DFT results

CoI<sub>2</sub> in I-43m was studied in r2SCAN+U, where its ρ equals 3.47 g/cm3 and its energy above the lowest-energy combination of other phases equals -287 meV atom⁻¹. Measurements on CoI2 (P-3m1) find a density of 5.68 g/cm³ (288 to 298 K).

Within r2SCAN+U, Mn2TiO2F4 in P42nm is found to have a calculated E<sub>g</sub> of 3.01 eV.

Within GGA-PBE, Pa<sub>2</sub>Ti in R-3m is found to have a cell volume per atom of 22.4 Å^3/atom.

Within r²SCAN, SrRh<sub>2</sub>Ge<sub>2</sub> in P4/nmm is found to have a net magnetization of 0.00 μB per atom.

Lu<sub>4</sub>Bi<sub>3</sub> in I-43d was studied in r2SCAN+rVV10, where its net magnetization equals 0.39 μB per atom.

Rb2LuBr4Cl in Cmcm was studied in GGA-PBE, where its net magnetization equals 0.00 μB per atom.

MnFe<sub>2</sub>O<sub>2</sub>F<sub>4</sub> in Pbcn was studied in r2SCAN+U+rVV10, where its maximal altermagnetic spin-splitting energy equals 0.04 eV, its average AM spin splitting equals 0.002 eV and its stabilization energy of the best altermagnetic state over the best non-altermagnetic state equals 13.4 meV per magnetic atom.

CoMnO(AsO<sub>4</sub>) in C2/c was studied in r²SCAN, where its ρ equals 4.71 g/cm3, its energy above the lowest-energy combination of other phases equals 36 meV atom⁻¹ and its cohesive energy E<sub>c</sub> equals 4.67 eV per atom.

AgScP<sub>2</sub>Se<sub>6</sub> in P-31c was studied in HSEsol, where its net magnetization equals 0.00 μB per atom.

Within HSE, ordered Mg<sub>0.5</sub>Zn<sub>0.5</sub>CN<sub>2</sub> in R-3m is found to have a calculated lowest direct bandgap of 4.42 eV and a ρ of 3.25 g/cm3.

SrLu<sub>2</sub>PtO<sub>5</sub> in P42<sub>1</sub>2 was studied in r2SCAN+rVV10, where its net magnetization equals 0.00 μB per atom.

Rb<sub>2</sub>VOF<sub>5</sub> in Imm2 was studied in r²SCAN, where its net magnetization equals 0.00 μB per atom.

Rb5Ni4O9 in Imm2 was studied in r²SCAN (remark: the magnetic order is undecided), where its highest magnetic moment on any atom equals 0.93 μ_B, its magnetisation μ<sub>0M</sub> equals 0.16 T and its FM stabilisation energy against the most favourable competing order equals 0.0 meV per magnetic atom.

Within r2SCAN+rVV10, Ag2Hf(BO3)2 in C2/m is found to have a calculated lowest direct bandgap of 2.12 eV.

Within r²SCAN, Co<sub>4</sub>NiPt in Amm2 is found to have a net magnetization of 1.41 μB per atom.

PdCuSn in I4/mmm was studied in GGA-PBEsol, where its E<sub>form</sub> equals -0.29 eV per atom.